First-principles data

| crystal | symmetry | system | method | remark | result |
|---|---|---|---|---|---|
| WMoTe₃Se | P3m1 | T/K = 300 | r²SCAN+rVV10 | - | lattice thermal conductivity (a) 31 W/(m K); lattice thermal conductivity (b) 31 W/(m K); lattice thermal conductivity (c) 1.1 W/(m K) |
| sodium magnesium chloride (Na₂MgCl₄) | Pbam | T/K = 300 | r2SCAN meta-GGA | - | lattice thermal conductivity 1.3 W/(m K); isotopically pure lattice thermal conductivity 1.3 W/(m K); lattice thermal conductivity in 100 nm grains 1.2 W/(m K); lattice thermal diffusivity 0.76 mm²/s; isochoric heat capacity 1.76 MJ/(m³ K); heat capacity weighted anharmonic linewidth percent of frequency 6.1 |
| Mg₂GeSe₄ | I4̄2m | T/K = 300 | r²SCAN+rVV10 | - | lattice thermal conductivity (a) 3.4 W/(m K); lattice thermal conductivity (b) 3.4 W/(m K); lattice thermal conductivity (c) 5.1 W/(m K) |
| Ca₃Sc₂(SeO₃)₆ | R3̄c | T/K = 600 | r2SCAN meta-GGA | - | lattice thermal conductivity 1.1 W/(m K); isotopically pure lattice thermal conductivity 1.1 W/(m K); lattice thermal conductivity in 100 nm grains 1.0 W/(m K); lattice thermal diffusivity 0.43 mm²/s; isochoric heat capacity 2.57 MJ/(m³ K); heat capacity weighted anharmonic linewidth percent of frequency 6.1 |
| ZrTiN2 | P4/mmm | at 600 K | r2SCAN meta-GGA | metallic, and in good metals electrons carry most of the heat; by r2SCAN, their part is 29 W/(m K) at 300 K; the lattice part leaves out scattering by electrons, so may be too high | lattice thermal conductivity 10 W/(m K); isotopically pure lattice thermal conductivity 10 W/(m K); lattice thermal conductivity in 100 nm grains 6.8 W/(m K); lattice thermal diffusivity 2.8 mm²/s; isochoric heat capacity 3.54 MJ/(m³ K); heat capacity weighted anharmonic linewidth percent of frequency 4.2 |
| Y₂TeS₂ | Immm | T/K = 300 | r²SCAN+rVV10 | - | lattice thermal conductivity 4.8 W/(m K); isotopically pure lattice thermal conductivity 4.8 W/(m K); lattice thermal conductivity in 100 nm grains 3.3 W/(m K); lattice thermal diffusivity 3.7 mm²/s; isochoric heat capacity 1.30 MJ/(m³ K); heat capacity weighted anharmonic linewidth percent of frequency 5.7 |
| barium magnesium fluoride (Ba₂Mg₃F₁₀) | C2/m | T/K = 300 | r2SCAN meta-GGA | - | lattice thermal conductivity (a) 1.8 W/(m K); lattice thermal conductivity (b) 1.8 W/(m K); lattice thermal conductivity (c) 1.4 W/(m K) |
| Ba₂CaC₆O₆N₆ | R3̄ | T/K = 600 | r2SCAN meta-GGA | - | lattice thermal conductivity 1.4 W/(m K); isotopically pure lattice thermal conductivity 1.5 W/(m K); lattice thermal conductivity in 100 nm grains 1.3 W/(m K); lattice thermal diffusivity 0.55 mm²/s; isochoric heat capacity 2.63 MJ/(m³ K); heat capacity weighted anharmonic linewidth percent of frequency 5.0 |
| Ba2ScAlS5 | Cmc21 | at 600 K | r²SCAN+rVV10 | - | lattice thermal conductivity (a) 2.3 W/(m K); lattice thermal conductivity (b) 0.80 W/(m K); lattice thermal conductivity (c) 1.0 W/(m K) |
| sulvanite-type copper niobium selenide | - | T/K = 600 | r2SCAN meta-GGA | - | lattice thermal conductivity 2.5 W/(m K); isotopically pure lattice thermal conductivity 2.5 W/(m K); lattice thermal conductivity in 100 nm grains 1.6 W/(m K); lattice thermal diffusivity 1.4 mm²/s; isochoric heat capacity 1.80 MJ/(m³ K); heat capacity weighted anharmonic linewidth percent of frequency 4.8 |
| SrCdOS | P63mc | at 300 K | r2SCAN meta-GGA | - | lattice thermal conductivity (a) 5.0 W/(m K); lattice thermal conductivity (b) 5.0 W/(m K); lattice thermal conductivity (c) 4.1 W/(m K) |
| Cu₂C₃S₃ | P1̄ | T/K = 300 | r2SCAN meta-GGA | metallic, and in good metals electrons carry most of the heat; the lattice part leaves out scattering by electrons, so may be too high | lattice thermal conductivity (a) 0.83 W/(m K); lattice thermal conductivity (b) 1.7 W/(m K); lattice thermal conductivity (c) 1.3 W/(m K) |